Calculated properties

In_6 cluster on monolayer MoTe2, lowest flat-lying form; r2SCAN+rVV10; minimum In–In distance within the cluster 2.97 Å; shortest bond length to surface Te 2.93 Å; net Bader charge of the cluster 0.53 e; net Hirshfeld spin moment of the cluster 0.0 Bohr magnetons; binding energy of the cluster to the surface, relative to the free cluster in the same frozen geometry (positive if bound) 2.69 eV